Computed values

CN2Zr3 (space group I4/mmm) by DFT-PBE → near-Fermi-level density of states (DOS, window half-width ≈ 0.2 eV) 0.260 states/eV per atom
TiAu2 intermetallic (space group I4/mmm), (001) face, t_film = 16.9 Å by DFT-PBE → magnetic moment per atom 0.2 μ_B/atom